DFT results

| Compound | Symmetry | Theory | Result |
|---|---|---|---|
| Ti₃O₄ | Pnma | r²SCAN+U, harmonic | softest zone-centre optic mode frequency (r²SCAN+U, negative when imaginary) 129 cm⁻¹; ω_max(Γ) (r2SCAN+U, no LO-TO splitting) 633 cm⁻¹; r2SCAN+U frequency of the lowest cell-doubling zone-boundary phonon (imaginary modes listed as negative) 78 cm⁻¹; wavenumber of the largest imaginary mode at the r²SCAN+U level (written as negative, 0 if absent) 0 cm⁻¹; maximum phonon frequency (r2SCAN+U) 637 cm⁻¹; average phonon frequency (r2SCAN+U) 392 cm⁻¹ |
| Li₂Ni₃O₅ | C2/m | r²SCAN+U, harmonic | softest zone-centre optic mode frequency (r²SCAN+U, negative when imaginary) 228 cm⁻¹; ω_max(Γ) (r2SCAN+U, no LO-TO splitting) 542 cm⁻¹; r2SCAN+U frequency of the lowest cell-doubling zone-boundary phonon (imaginary modes listed as negative) -196 cm⁻¹; wavenumber of the largest imaginary mode at the r²SCAN+U level (written as negative, 0 if absent) -196 cm⁻¹; maximum phonon frequency (r2SCAN+U) 567 cm⁻¹ |